Calculated properties

r²SCAN gives a Ga atom (bonded to 4 O; 3.79 Å from the defect) at an O vacancy (charge +2; the missing O was bonded to 1 In and 2 Ga; nearest metals Ga at 1.8 Å, In at 2.1 Å, Ga at 2.6 Å, Ga at 3.2 Å and In at 3.3 Å) in amorphous ternary oxide containing indium and gallium in a mole ratio of 1 to 2 (remark: such values missed their lab check; a learned potential made the glass; includes a lasting rearrangement of the glass) a ⁷¹Ga C_Q of 10.0 MHz and an EFG tensor asymmetry of 0.25.

LAK on r2SCAN geometries gives a Ga atom (bonded to 4 O at 1.80 to 1.85 Å) in amorphous ternary oxide containing gallium and zinc in a mole ratio of 2 to 1 (no defects, quench #3) (remark: such values missed their lab check; a learned potential made the glass) a ⁷¹Ga C_Q of 10.6 MHz.

HSE06 on r2SCAN geometries gives a Ga atom (bonded to 4 O; to 5 O without the defect; 2.49 Å from the defect) at an O vacancy (charge +2; the missing O was bonded to 3 Ga; nearest metals Ga at 2.1 Å, Ga at 2.5 Å, Ga at 2.8 Å, Ga at 3.1 Å and Ga at 3.2 Å) in amorphous ternary oxide containing indium and gallium in a mole ratio of 1 to 5 (remark: such values missed their lab check; a learned potential made the glass) a ⁷¹Ga C_Q of 17.5 MHz.

LAK on r2SCAN geometries predicts that a Ga atom (bonded to 4 O at 1.85 to 1.90 Å) in glassy Ga<sub>2</sub>O<sub>3</sub> (no defects, quench #8) (remark: such values missed their lab check; a learned potential made the glass) has a ⁷¹Ga C_Q of -10.5 MHz.

r²SCAN predicts that a Ga atom (with a share of the trapped electrons; neighbours O at 1.87, 1.89 and 1.90 Å; nearest metal Ga at 2.59 Å; 1.54 Å from the defect) at an O vacancy (charge 0; the missing O was bonded to 2 Ga and 1 Zn; nearest metals Ga at 1.5 Å, Ga at 1.6 Å, Zn at 2.2 Å, Zn at 3.6 Å and Zn at 3.6 Å) in amorphous 1:4:1 indium-gallium-zinc oxide (remark: such values missed their lab check; a learned potential made the glass) has a ⁷¹Ga C_Q of 19.2 MHz and an EFG tensor asymmetry of 0.62.

r²SCAN predicts that a Ga atom (bonded to 4 O; 2.36 Å from the defect) at interstitial H (charge +1; as a hydroxyl; nearest metals Ga at 2.4 Å, Ga at 2.6 Å, Ga at 2.6 Å, In at 2.6 Å and In at 2.9 Å) in amorphous 3:2:1 indium-gallium-zinc oxide (remark: such values missed their lab check; a learned potential made the glass; the sign means little, as η is near 1) has a ⁷¹Ga C_Q of 7.4 MHz and an EFG tensor asymmetry of 0.97.

LAK on r2SCAN geometries predicts that a Ga atom (bonded to 4 O; 2.85 Å from the defect) at an O vacancy with one H 2.5 Å away (charge -1; as H on metal; the missing O was bonded to 3 In; the metals nearest to the vacant site are In at 1.6 Å, In at 1.9 Å, In at 2.2 Å, Ga at 3.2 Å and In at 3.5 Å) in amorphous ternary oxide containing indium and gallium in a mole ratio of 1 to 1 (remark: such values missed their lab check; a learned potential made the glass; metals trap two of the electrons, and in HSE06 such forms are almost never as stable as charge +1; the sign means little, as η is near 1) has a ⁷¹Ga C_Q of -20.0 MHz.

r²SCAN gives a Ga atom (bonded to 4 O; 3.34 Å from the defect) at an O vacancy holding one H (charge -1; as H on metal; the missing O was bonded to 3 In and 1 Ga; nearest metals Ga at 1.8 Å, In at 2.2 Å, In at 2.4 Å, In at 2.5 Å and Ga at 3.4 Å) in amorphous 2:1:2 indium-gallium-zinc oxide (remark: such values missed their lab check; a learned potential made the glass; it may ionize in a larger cell; metals trap two of the electrons, and in HSE06 such forms are almost never as stable as charge +1) a ⁷¹Ga C_Q of -18.2 MHz and an EFG tensor asymmetry of 0.79.